First-principles data

[DFT-PBEsol] orthorhombic TaTiO4 (Cmmm, no. 65): near-Fermi-level density of states (DOS, window half-width ≈ 0.2 eV) = 0.541 states/eV per atom, degree of spin polarisation around EF = 40.87 %, maximum spin magnetic moment on a single atom = 0.429 μ_B
[rSCAN] orthorhombic TaSiC2 (Pmm2, no. 25): near-Fermi-level density of states (DOS, window half-width ≈ 0.2 eV) = 0.303 states/eV per atom, average band velocity magnitude at EF = 4.197 10⁵ m/s
[rSCAN] hexagonal WReSe4 (P-6m2, no. 187): near-Fermi-level density of states (DOS, window half-width ≈ 0.2 eV) = 0.356 states/eV per atom, degree of spin polarisation around EF = 88.02 %, maximum spin magnetic moment on a single atom = 0.922 μ_B
[DFT-PBEsol] tetragonal TaRhCo2 (P4/mmm, no. 123): near-Fermi-level density of states (DOS, window half-width ≈ 0.2 eV) = 0.843 states/eV per atom, average band velocity magnitude at EF = 3.121 10⁵ m/s, G_Hill = 153.0 GPa, polycrystalline Young's modulus (Hill) = 388.1 GPa, elastic modulus C11 = 429.6 GPa, elastic modulus C12 = 222.5 GPa
[SCAN] Ti2PbC MAX phase: near-Fermi-level density of states (DOS, window half-width ≈ 0.2 eV) = 0.489 states/eV per atom
[DFT-PBEsol] hexagonal Ag2InSn (P-6m2, no. 187), -0.75% uniaxial strain along [0001]: near-Fermi-level density of states (DOS, window half-width ≈ 0.2 eV) = 0.394 states/eV per atom
[LDA+U] cubic GdIn3 (Pm-3m, no. 221): near-Fermi-level density of states (DOS, window half-width ≈ 0.2 eV) = 0.469 states/eV per atom, maximum spin magnetic moment on a single atom = 6.933 μ_B
[DFT (LDA)] tetragonal LaYCuS4 (I4mm, no. 107), at 10 GPa: near-Fermi-level density of states (DOS, window half-width ≈ 0.2 eV) = 0.166 states/eV per atom
[DFT-PBEsol] Sn7C (P-43m): near-Fermi-level density of states (DOS, window half-width ≈ 0.2 eV) = 0.342 states/eV per atom
[LAK] cubic elemental sulfur (Pm-3m, no. 221), at 4.5 GPa: near-Fermi-level density of states (DOS, window half-width ≈ 0.2 eV) = 0.396 states/eV per atom, average band velocity magnitude at EF = 15.89 10⁵ m/s
[DFT-r2SCAN] cubic LiAg7 (Fm-3m, no. 225): near-Fermi-level density of states (DOS, window half-width ≈ 0.2 eV) = 0.279 states/eV per atom, G_Hill = 33.18 GPa, polycrystalline Young's modulus (Hill) = 88.83 GPa, elastic modulus C11 = 115.6 GPa, elastic modulus C12 = 79.73 GPa, elastic modulus C44 = 50.02 GPa
[PBE+D3(BJ)] romarchite (tin(II) oxide), -1.6% biaxial strain in the (100) plane: near-Fermi-level density of states (DOS, window half-width ≈ 0.2 eV) = 0.043 states/eV per atom, strain energy per atom = 1.253 meV per atom, mean biaxial stress (tension positive) = -0.556 GPa